Calculated properties

formula; symmetry; system; theory; remark; result; observed
Al2As2Ga2InP3; #8; -; HSE06@PBE; -; calculated band gap 1.83 eV; -
Ge2Si2TaW; #38; -; MACE-MPA-0 (machine-learned potential); -; formation energy -0.20 eV/atom; -
InN2P; #156; sheet, 1 layer; PBE+D3(BJ); doubtful; work function 4.81 eV; -
zinc-blende GaP; F-43m; (110) surface, 9.7 Å film; DFT-PBE; -; surface energy 0.75 J/m2; surface energy = 1.5 J/m² (single crystal, (110) face, indentation bend fracture)